Computed values

Compound, Space group, System, Method, Remark, Result
InGaZnO4, P2/m, "vacancy of In, with its cations ordered, in its lowest form at each charge", HSE06 hybrid DFT, the supercell may bias an open shell's anisotropy; not checked against measurements, "∂E^f/∂ε_biax, (001) plane, tensile ε > 0, q = -2, EF = VBM -47 meV/%; rate of change of formation energy with axial tensile strain, stress applied along [100] only, charge -2, electron chemical potential at the valence band maximum 6 meV/%"
amorphous SiO2, -, "reaction Si-O + H2S → Si-SH + H-O of one molecule with one Si-O bond, at one 1.63 Å bond picked for a low transition state, with the attacked Si bonded to 4 O, and the leaving O to 2 Si at an angle of 117° to the bond", r2SCAN on r2SCAN+rVV10 geometries, the same calculation in r2SCAN+rVV10 missed its lab check on reaction energies; a learned potential made the glass, "reaction energy ΔE referenced to the isolated molecule and the bare glass, negative if favorable 0.92 eV"
rearranged bare monoclinic HfO2(001) after replacement of 11.4 O/nm² with 2 F each, -, "reaction O(surface) + F2(g) → 2 F(surface) + 1/2 O2(g), A = 1.05 nm² per surface cell", HSE06//r2SCAN+rVV10, "not checked against measurements; a rebuilt layer, which a real surface needn't reach", "cumulative average reaction energy up to this coverage, starting from zero -4.89 eV"
CCHCHCHCH ring adsorbed on Ru(10-15), -, -, r2SCAN+rVV10//rev-vdW-DF2, the same calculation in rev-vdW-DF2 missed its lab check, ΔEf [CH4(g)/H2(g) reference] 4.06 eV
dissociation of adsorbed NH3 into adsorbed NH2 and H on CH2CHCH2-precovered Mo(110) (2.7 CH2CHCH2 per nm²), -, lateral cell area: 1.12 nm², harmonic transition-state theory on r2SCAN+rVV10//rev-vdW-DF2, "the same calculation in rev-vdW-DF2 missed its lab check on clean surfaces' barriers; the barrier may be too high, as the path starts above the reactants' lowest state", "log10(k1/s⁻¹), forward step, T = 200 °C 5.0; log10(k1/s⁻¹), forward step, T = 300 °C 6.3; log10(k1/s⁻¹), forward step, T = 400 °C 7.2; log10 of the reverse rate constant in s⁻¹ at 300 °C, per site at unit coverages -3.2"
Si(100)-(2×1):H with one H on each dimer atom, -, "etch step (*Si)Si(OH)3 + H2O(g) → *SiH + Si(OH)4(g) (H2O breaking the last Si-Si back bond; once the site has reacted with 2 H2O), A = 1.18 nm² per surface cell", ωB97M-V//r2SCAN+rVV10 with a CCSD(T) cluster correction, r2SCAN+rVV10 missed its lab check on barriers; a higher saddle may lie on the way, ΔE‡ relative to the adsorbed state 1.59 eV; transition-state energy vs. reactants at infinite separation 1.17 eV; reverse activation energy from the adsorbed products 2.65 eV